r2SCAN with HSE06's shift predicts that non-crystalline Ta14.1Si9.3Al6.7Ti1.9O67.9 (remark: a learned potential made the glass) has a theoretical Tauc gap of 4.71 eV and a refractive index at 633 nm of 1.803. r2SCAN+rVV10 predicts that non-crystalline Nb11.9Te19.4O68.7 (remark: a learned potential made the glass) has a density of 5.056 g/cm³, a Young's modulus of 53.9 GPa, a mean coordination of the cations of 4.62, a mean bond length of 1.963 Å and a formation energy of -1.83 eV/atom. r2SCAN with HSE06's shift predicts that non-crystalline germanium-arsenic-selenium (22 at.% Ge, 29 at.% As and 49 at.% Se) (remark: a learned potential made the glass) has a refractive index at 1550 nm of 2.930. r2SCAN with HSE06's shift predicts that non-crystalline antimony-tellurium-selenium (59 at.% Sb, 23 at.% Te and 18 at.% Se) (remark: a learned potential made the glass; this method failed a lab check: Tauc gap, between like materials) has a theoretical Tauc gap of 0.488 eV. r2SCAN with HSE06's shift predicts that non-crystalline Sn19.5Al12.8Ge3.2O64.5 (remark: a learned potential made the glass) has a theoretical Tauc gap of 2.92 eV and a refractive index at 633 nm of 1.924. r2SCAN with HSE06's shift gives amorphous La51Zr42Ge7 oxide (remark: a learned potential made the glass) a theoretical Tauc gap of 5.19 eV and a refractive index at 633 nm of 2.067. r2SCAN with HSE06's shift predicts that non-crystalline germanium-antimony-selenium (13 at.% Ge, 48 at.% Sb and 39 at.% Se) (remark: a learned potential made the glass) has a refractive index at 1550 nm of 4.647. r2SCAN+rVV10 gives non-crystalline Hf19.4Si11.9Al4.7O53.2N10.9 (remark: a learned potential made the glass) a density of 6.596 g/cm³, a Young's modulus of 132 GPa, a mean coordination of the cations of 5.21, a mean bond length of 1.967 Å and a formation energy of -3.02 eV/atom. r2SCAN with HSE06's shift predicts that non-crystalline Sn18.2In13.1Al5.1O63.6 (remark: a learned potential made the glass) has a refractive index at 633 nm of 2.052. r2SCAN with HSE06's shift predicts that non-crystalline gallium-arsenic-selenium-sulfur (20 at.% Ga, 22 at.% As, 36 at.% Se and 22 at.% S) (remark: a learned potential made the glass) has a refractive index at 1550 nm of 2.648. r2SCAN+rVV10 gives non-crystalline Si32.9Sr3.7O51.4N12.1 (remark: a learned potential made the glass) a density of 2.665 g/cm³, a Young's modulus of 82.5 GPa, a mean coordination of the cations of 4.23, a mean bond length of 1.805 Å and a formation energy of -2.59 eV/atom. r2SCAN+rVV10 gives non-crystalline SiC4 (ρ = 2.599 g/cm³) (remark: a learned potential made the glass) a Young's modulus of 282 GPa, a mean coordination of 3.48, a mean bond length of 1.674 Å, a formation energy of 0.553 eV/atom and a pressure of 0.69 GPa. r²SCAN gives non-crystalline germanium-tellurium-selenium (34 at.% Ge, 21 at.% Te and 45 at.% Se) (remark: a learned potential made the glass) a static dielectric constant of 12.6. r²SCAN predicts that non-crystalline Hf24Al7.9Ta2.4O65.8 (remark: a learned potential made the glass) has a static dielectric constant of 16.1. r²SCAN predicts that amorphous In71Al22Zn7 oxide (remark: a learned potential made the glass) has a static dielectric constant of 14.8. r2SCAN with HSE06's shift gives non-crystalline Si14.1Al10.9Hf10.2O64.9 (remark: a learned potential made the glass) a theoretical Tauc gap of 6.21 eV and a refractive index at 633 nm of 1.709. r2SCAN with HSE06's shift gives non-crystalline B29.4Ca13.2O57.4 (remark: a learned potential made the glass) a theoretical Tauc gap of 6.81 eV and a refractive index at 633 nm of 1.622. r²SCAN predicts that amorphous Hf43Zr24La6Te27 oxide (remark: a learned potential made the glass) has a static dielectric constant of 18.9. r2SCAN+rVV10 gives non-crystalline Si13.3Al10P10O66.7 (remark: a learned potential made the glass) a density of 2.465 g/cm³, a Young's modulus of 74.1 GPa, a mean coordination of the cations of 4.07, a mean bond length of 1.639 Å and a formation energy of -2.83 eV/atom. r2SCAN+rVV10 predicts that amorphous Si62B17Y11Al10 oxynitride with 20% N (remark: a learned potential made the glass) has a density of 2.827 g/cm³, a Young's modulus of 98.3 GPa, a mean coordination of the cations of 4.11, a mean bond length of 1.760 Å and a formation energy of -2.59 eV/atom. r²SCAN predicts that amorphous Sn70Ga15In15 oxide (remark: a learned potential made the glass) has a static dielectric constant of 14.1. r2SCAN with HSE06's shift predicts that non-crystalline La18.2Hf8.5Zr5.9Sc4.5O62.9 (remark: a learned potential made the glass) has a theoretical Tauc gap of 5.19 eV and a refractive index at 633 nm of 2.085. r2SCAN with HSE06's shift predicts that amorphous Al69Si23Ca8 oxide (remark: a learned potential made the glass) has a theoretical Tauc gap of 5.97 eV and a refractive index at 633 nm of 1.629. r2SCAN with HSE06's shift gives non-crystalline Zr38.4O31.4N30.2 (remark: a learned potential made the glass) a theoretical Tauc gap of 3.00 eV and a refractive index at 633 nm of 2.605.